First-principles data

[HSE12] CsGaBr4 (Pnma, No. 62), (100) surface plane, film thickness 12.2 Å: theoretical energy gap = 5.17 eV
[DFT (r2SCAN)] Sc4Ru2PdGa (R-3m, No. 166), (11-20) surface plane, film thickness 9.1 Å: work function φ = 3.78 eV
[DFT (r2SCAN)] Ca2Pd6Sb (C2/m, No. 12), Au substituting for Pd (AuPd) (10-fold site), site fraction 1/24: DOS within ~0.4 eV of EF = 0.453 states/eV per atom
[rVV10] SnGeSe2 (P21/c), sheet, 2 layers: hole conductivity effective mass (directional harmonic mean) = 0.251 m₀
[MACE-MPA-0+D3(BJ) (machine-learned potential)] Al2InSi3C3N3 (P31m, No. 157): cell volume per atom = 11.0 Å^3/atom
[hybrid DFT (HSE06)] Li2Ba2SbBi (P-6m2, No. 187), (11-20) surface plane, film thickness 7.4 Å: valence band maximum below the vacuum level = 3.57 eV
[r2SCAN+SOC] BaCaSb (P4/nmm, No. 129), (101) surface plane, film thickness 12.9 Å: surface energy γ = 0.49 J m⁻²
[hybrid DFT (HSE06)] Ba2SrPd (Immm, No. 71), (010) surface plane, film thickness 9.1 Å: DOS within ~0.2 eV of EF = 0.942 states/eV per atom
[DFT (r2SCAN)] Ru3CoNi2Al6 (I4/mmm): DOS within ~0.4 eV of EF = 0.236 states/eV per atom
[hybrid DFT (HSE06)] Pd2Cu7Al2Sn (Imm2, No. 44): theoretical energy gap = 0.00 eV
[SevenNet-l3i5 (machine-learned potential)] CdSbO3 (R3, No. 146): enthalpy of formation = -1.21 eV per atom
[r2SCAN+SOC] WSnS3Se (Imm2, No. 44): theoretical energy gap = 0.00 eV
[HSE06+D3(BJ)] Cd5Hg3O8 (P1, No. 1): theoretical energy gap = 1.59 eV
[DFT (PBEsol)] YAu4Zn3 (R-3m, No. 166), (10-10) surface plane, film thickness 3.8 Å: surface energy γ = 1.19 J m⁻²
[hybrid DFT (HSE06)] HfIn2 (I41/amd), (001) surface, 13.4 Å film: work function φ = 3.86 eV
[mTASK] CsTlF2 (C2/m, No. 12): theoretical lowest direct bandgap = 6.371 eV
[HISS] SrYAl4 (F-43m, No. 216), neutral Sr vacancy (VSr), cell size N_atoms = 24: DOS within ~0.4 eV of EF = 0.405 states/eV per atom
[DFT (PBEsol)] Ca2Cu2PAs (P-6m2, No. 187): cell volume per atom = 18.6 Å^3/atom
[optB88-vdW] NiAs-type AuSn, Ru substituting for Au (RuAu), site fraction 1/16 (remark: doubtful: it includes the strain energy of another functional's geometry): energy of substitution = 0.68 eV
[hybrid DFT (HSE06)] MnCu2Zn6 (C2/m) (remark: not the ground state): DOS within ~0.2 eV of EF = 0.249 states/eV per atom, spin polarization P close to the Fermi level = -24.76 %, maximum local spin moment = 4.100 μB
[AM05] Mg3In (P6_3/mmc, No. 194): theoretical energy gap = 0.00 eV [experimental value: Mg3In (AuCu3 type, Pm-3m): band gap = 0 eV (a metal, no gap)]
[DFT (r2SCAN)] ScZrN2 (P4/mmm), (110) surface, 9.0 Å film: average distance from each atom to its closest neighbor = 2.193 Å, distance between the top and bottom atomic planes of the slab = 6.827 Å, shortest interatomic contact = 2.088 Å
[DFT (r2SCAN)] TiZnBi (I4/mmm, No. 139): DOS within ~0.2 eV of EF = 0.567 states/eV per atom
[MACE-MPA-0 (machine-learned potential)] Ti2Ni-type Hf2Rh, Zr substituting for Hf (ZrHf) (6-fold site), site fraction 1/16: energy of substitution = 0.19 eV